Computed values

| Compound | Symmetry | Method | Result |
|---|---|---|---|
| tetragonal BiInPt5 | P4/mmm, no. 123 | r2SCAN meta-GGA | ε″ (interband, 3 eV) 12; ε″ (interband, 5 eV) 6.2 |
| SrRu2Ge2B | P4/mmm | r2SCAN meta-GGA | boron 2p occupation number per atom 2.2; occupied B 2p band centre relative to E_F -4.54 eV |
| Ca2MnScO6 | P21/c | r²SCAN+U | minimum manganese–oxygen bond distance d_min 1.88 angstrom; minimum scandium–oxygen bond distance d_min 2.06 angstrom; minimum calcium–oxygen bond distance d_min 2.33 angstrom |
| cubic Cm2Zr2O7 | Fd-3m, no. 227 | r2SCAN meta-GGA | highest spin moment in any atom-centred sphere 6.37 μ_B; average spin splitting in the highest 1 eV of occupied states 0.067 eV; mean spin splitting ⟨ΔE_s⟩ of the empty bands (lowest 1 eV) 0.032 eV; energy change from the most favourable altermagnetic order to the most favourable competing order -0.2 meV per magnetic atom |